formula & space group & theory & remark & mixing energy relative to Bi$_{2}$OS$_{2}$ and Sb$_{2}$OS$_{2}$ in the P4/nmm structure [meV atom⁻¹] \\
\hline
Bi$_{3}$Sb$_{5}$O$_{4}$S$_{8}$ & No. 44 & r²SCAN+D4 & doubtful: it includes the strain energy of another functional's geometry & -15.05 \\